Calculated properties

Crystal & Space group & System & Functional & Result \\
\hline
hexagonal NbPdSi & P-62m, no. 189 & - & HSE & density of states within about 0.2 eV of the Fermi level 0.649 states/eV per atom \\
CoBiS & Pmn21 & +1.5% biaxial strain in the (010) plane & r2SCAN-L & volume 18.8 Å³/atom \\
wurtzite-stannite CdCu2Se4Si & - & +3% [010] uniaxial strain & HSE & lattice constant a 7.949 Å; lattice constant b 7.071 Å; lattice constant c 6.561 Å; density 5.255 g/cm³; mean distance to the nearest neighbour 2.376 Å; shortest distance from Se to its first shell of neighbours 2.296 Å \\
cubic NiSiTa & F-43m, no. 216 & - & TM & density of states within about 0.2 eV of the Fermi level 0.705 states/eV per atom; mean Fermi velocity 3.933 10⁵ m/s \\